Sr4SeTe3 in Cmmm / mBJ / m<sub>h</sub>* (harmonic average over directions) 0.472 m_0
cubic SrY<sub>2</sub>O<sub>4</sub> (strontium yttrium oxide) in Fd-3m, cubic / mTASK / m<sub>h</sub>* (harmonic average over directions) 1.620 m_0
tetragonal Ca1 Cu2 S4 Si1 in I-42m, tetragonal / DFT (LDA) / m<sub>h</sub>* (harmonic average over directions) 0.769 m_0 / G<sub>Hill</sub> 15.25 GPa / E<sub>VRH</sub> 42.66 GPa / elastic stiffness constant C<sub>11</sub> 123.6 GPa / elastic stiffness constant C<sub>12</sub> 86.58 GPa
trigonal ordered Cs<sub>0.5</sub>K<sub>0.5</sub>Se<sub>0.5</sub>S<sub>0.5</sub> in P3m1, trigonal / DFT-PBEsol (remark: doubtful) / m<sub>h</sub>* (harmonic average over directions) 1.815 m_0
orthorhombic Al2 Ba1 Se2 Te2 in Pnc2, orthorhombic / DFT-PBEsol / m<sub>h</sub>* (harmonic average over directions) 0.512 m_0 / G<sub>Hill</sub> 15.21 GPa / E<sub>VRH</sub> 38.32 GPa / polycrystalline Poisson's ratio ν (Hill average) 0.260 / longitudinal wave velocity of the polycrystalline aggregate 3.181 km/s
RaInO6I in P312 / MGGAC (remark: doubtful) / m<sub>h</sub>* (harmonic average over directions) 2.974 m_0
orthorhombic Lu1 N1 O2 Ti1 in I2<sub>1</sub>2<sub>1</sub>2<sub>1</sub>, orthorhombic / DFT-r2SCAN / m<sub>h</sub>* (harmonic average over directions) 0.871 m_0
monoclinic ordered Lu<sub>2</sub>Te<sub>2.5</sub>S<sub>0.5</sub> in Pm, monoclinic / DFT-PBEsol / m<sub>h</sub>* (harmonic average over directions) 0.245 m_0 / G<sub>Hill</sub> 17.82 GPa / E<sub>VRH</sub> 45.55 GPa / maximum zone-centre vibrational frequency of the computational cell 258.4 1/cm / mixing enthalpy with respect to P21/m Lu<sub>2</sub>Te<sub>3</sub> and P21/m Lu<sub>2</sub>S<sub>3</sub> 5.974 meV per atom / polycrystalline Poisson's ratio ν (Hill average) 0.278
Lu4Se3O4 in Amm2 / r²SCAN+D3(BJ)-ATM / m<sub>h</sub>* (harmonic average over directions) 0.164 m_0
Na3ClF2 in P-3m1 / r²SCAN+rVV10 (remark: doubtful) / m<sub>h</sub>* (harmonic average over directions) 1.148 m_0
tetragonal ordered Rb<sub>0.5</sub>K<sub>0.5</sub>CaSb in P4mm, tetragonal / WC (remark: doubtful) / m<sub>h</sub>* (harmonic average over directions) 2.305 m_0
NaLi2Au3C6 in R32 / DFT (LDA) / m<sub>h</sub>* (harmonic average over directions) 1.871 m_0 / G<sub>Hill</sub> 23.26 GPa / E<sub>VRH</sub> 61.62 GPa / maximum zone-centre vibrational frequency of the computational cell 2028 1/cm / mixing enthalpy with respect to P-6m2 LiAuC<sub>2</sub> and P-6m2 NaAuC<sub>2</sub> -8.447 meV per atom / polycrystalline Poisson's ratio ν (Hill average) 0.325